DFT results

- Cr2UO6 (space group P-31m): r²SCAN+U density 7.25 g/cm³, energy above competing phases -18 meV/atom; vs measured: Cr2UO6 (phase not stated): density = 7.31 g/cm³ (calculated from X-ray cell, powder X-ray diffraction)